DFT results

Within r2SCAN+rVV10, CsMnUS4 [P2_1/m] is found to have a sizes of spin moments (with spin-orbit coupling, Mn) of 3.56 μB, a sizes of spin moments (with spin-orbit coupling, U) of 1.73 μB and a net spin moment (with spin-orbit coupling) of 5.90 μB per formula unit.
Within DFT (r2SCAN), Y4CoAg [F-43m] is found to have an interband ε2 (0.5 eV) of 62, an interband ε2 (0.75 eV) of 38, an interband ε2 (1 eV) of 37, an interband ε2 (1.25 eV) of 33, an interband ε2 (1.5 eV) of 27 and an interband ε2 (2 eV) of 22.
Within r2SCAN+rVV10, Cs2ZrBr2F4 [I4/mmm] is found to have a hole mass (in the ab plane) of 8.0 m_e and a hole mass (along c) of 0.39 m_e.
Within DFT (r2SCAN), IrPd3Sn4 [Pm] is found to have a mean Bader charge (Ir) of -1.01 e, a mean Bader charge (Pd) of -0.56 e and a mean Bader charge (Sn) of 0.67 e.
Within DFT (r2SCAN), Fe2Pd9Zn [P4/mmm] is found to have a mean Bader basin volume (Fe) of 10.7 Å³, a mean Bader basin volume (Pd) of 15.6 Å³ and a mean Bader basin volume (Zn) of 11.3 Å³.
Within DFT (r2SCAN), CrB-type NbB is found to have a plasma frequency of 4.91 eV, a rms Fermi velocity of 6.82 ×10⁵ m/s, a resistivity times mean free path of 14.4 ×10⁻¹⁶ Ω m², a lowest plasma frequency of 4.20 eV, a highest plasma frequency of 5.28 eV and a resistivity times mean free path along best axis of 12.7 ×10⁻¹⁶ Ω m².
BaCu2SnS4 [C2] was studied in DFT (r2SCAN), where its elastic constant (C44) equals 18.4 GPa, its elastic constant (C55) equals 12.4 GPa, its elastic constant (C66) equals 26.5 GPa, its elastic constant (C15) equals -1.7 GPa, its elastic constant (C25) equals -4.4 GPa and its elastic constant (C35) equals -0.1 GPa.
Cs2CoO3 [Cmce] was studied in hybrid DFT (HSE06), where its sizes of the largest moments within atomic spheres (Co) equals 2.96 μB and its sizes of the largest moments within atomic spheres (O) equals 0.50 μB.
TaFeB4 [P6/mmm] was studied in DFT (r2SCAN), where its field gradient Vzz (Ta) equals 11.8 ×10²¹ V/m², its field gradient's asymmetry (Ta) equals 0.02, its quadrupole coupling size (Ta) equals 906 MHz, its highest NQR line (Ta) equals 194 MHz, its field gradient Vzz (Fe) equals -5.05 ×10²¹ V/m² and its field gradient's asymmetry (Fe) equals 0.70.
BiMnSnO6 [Pc] was studied in r2SCAN+U, where its largest spin moment within a sphere equals 3.34 μB, its mean spin splitting in the top 1 eV of filled states equals 0.205 eV and its mean spin splitting in the bottom 1 eV of empty states equals 0.12 eV.
La4AgC [C2/c] was studied in DFT (r2SCAN), where its width of hyperbolic range equals 0.00 eV and its mean interband ε2 from 800 to 2500 nm equals 38.
Within r2SCAN+rVV10, MnPdTe2 [R3m] is found to have a field gradient Vzz (Mn) of -1.40 ×10²¹ V/m², a field gradient's asymmetry (Mn) of 0.00, a quadrupole coupling size (Mn) of 11.2 MHz, a highest NQR line (Mn) of 3.35 MHz, a field gradient Vzz (Pd) of -0.21 ×10²¹ V/m² and a field gradient's asymmetry (Pd) of 0.00.
Hf2InC MAX phase was studied in DFT (r2SCAN), where its unscreened plasma energy of free electrons equals 4.20 eV, its least unscreened plasma energy over polarisations equals 2.05 eV, its lowest plasmon equals 15.52 eV, its sunlight absorbed by an opaque piece equals 48 %, its daylight through a 10 nm film equals 27 % and its width of hyperbolic range equals 0.00 eV.
CsNp(SO4)2 [P2_1/c] was studied in DFT (r2SCAN), where its bulk over shear modulus equals 1.96, its longitudinal sound speed equals 3.25 km/s, its transverse sound speed equals 1.79 km/s, its mean sound speed equals 2.00 km/s, its Debye temperature equals 239 K and its minimum lattice thermal conductivity equals 0.61 W/(m K).
Within r2SCAN+rVV10, AlC3NS2Cl5 [P-1] is found to have an electrons per atom (filled shells, S 3p) of 3.3, a band centre from the valence band top (filled shells, S 3p) of -4.35 eV, an electrons per atom (filled shells, Cl 3p) of 5.4 and a band centre from the valence band top (filled shells, Cl 3p) of -1.96 eV.
Within r2SCAN+rVV10, Cs2KSn2Cl7 [I4/mmm] is found to have a mean Bader basin volume (Cs) of 40.7 Å³, a mean Bader basin volume (K) of 26.6 Å³, a mean Bader basin volume (Sn) of 20.6 Å³ and a mean Bader basin volume (Cl) of 36.2 Å³.
Within r2SCAN+rVV10, NOCl [P2_1/c] is found to have a hole mass (at 17° from the normal to the ab plane) of 1.8 m_e, a hole mass (along b) of 5.2 m_e and a hole mass (at 17° from a) of 6.3 m_e.
Ce2PbH2 [I4/mmm] was studied in DFT (r2SCAN), where its resistivity times mean free path along worst axis equals 72.3 ×10⁻¹⁶ Ω m².
Y3NS3 [Pnma] was studied in DFT (r2SCAN), where its field gradient Vzz (N) equals 1.15 ×10²¹ V/m², its field gradient's asymmetry (N) equals 0.79, its quadrupole coupling size (N) equals 0.567 MHz and its highest NQR line (N) equals 0.537 MHz.
Mg2Pt3Cu [Cmmm] was studied in DFT (r2SCAN), where its nearest neighbours (Mg–Pt) equals 2.67 Å and its nearest neighbours (Pt–Cu) equals 2.70 Å.
RbAtF2 [R-3m] was studied in r2SCAN shifted to the HSE06 gap with spin–orbit coupling, where its refractive index at long wavelengths equals 1.63, its electronic permittivity equals 2.64, its refractive index at 589 nm equals 1.67, its birefringence at long wavelengths equals 0.117, its birefringence at 589 nm equals 0.106 and its onset of direct absorption at 1 per μm equals 2.94 eV.
MnCo2 [Cmmm] was studied in DFT (r2SCAN), where its unscreened plasma energy of free electrons equals 4.46 eV, its least unscreened plasma energy over polarisations equals 4.31 eV, its lowest plasmon equals 7.58 eV, its plasmonic quality −ε1/ε2 at 633 nm equals 0.14, its sunlight absorbed by an opaque piece equals 40 % and its daylight through a 10 nm film equals 24 %.
Sc3Zn3O [Fd-3m] was studied in DFT (r2SCAN), where its shear modulus equals 82.4 GPa, its Young's modulus equals 198 GPa, its Poisson ratio equals 0.20, its density equals 5.40 g/cm³, its hydrostatic bulk modulus equals 111 GPa and its universal anisotropy index equals 0.02.
NbSe2I2 [C2/m] was studied in r2SCAN+rVV10, where its electron mass within layers equals 1.1 m_e, its electron density of states mass equals 2.3 m_e, its effective density of conduction states at 300 K equals 8.5e+19 per cm³, its distance to the next conduction band equals 0.49 eV, its hole mass equals 2.0 m_e and its hole mass within layers equals 1.9 m_e.